optB88-vdW predicts that alpha-KrF2 [I4/mmm] (remark: doubtful: it includes the strain energy of another functional's geometry) has an energy relative to the P42/mnm structure of -9.13 meV/atom. r²SCAN+D3(BJ) gives CO2 [P42/mnm] (initial structure: P41212) an energy relative to the P42/mnm structure of 0.00 meV/atom. RPA@r²SCAN predicts that CSe2 [P42/mnm] (initial structure: P41212) has an energy relative to the P42/mnm structure of -23.22 meV/atom. optB88-vdW gives RhIn3 [Pnma] (remark: doubtful: it includes the strain energy of another functional's geometry) an energy relative to the P42/mnm structure of 19.05 meV/atom. TM gives wurtzite HgTe [P63mc] an energy relative to the P42/mnm structure of -43.45 meV/atom. DFT-LDA predicts that B1 BeO has an energy relative to the P42/mnm structure of 413.2 meV/atom.